formula, functional, remark, distance to the nearest Mo atom (at the easiest hop's saddle) [Å], height above the clean surface's outermost atom (at the easiest hop's saddle) [Å], Bader charge (at the easiest hop's saddle) [e], magnitude of its Hirshfeld spin moment (at the easiest hop's saddle) [μB]
a single Ru adatom on Mo(110) with Cr in a quarter of its top layer, GGA-PBEsol, the added element's arrangement is assumed, 2.29, 1.79, -0.50, 0.07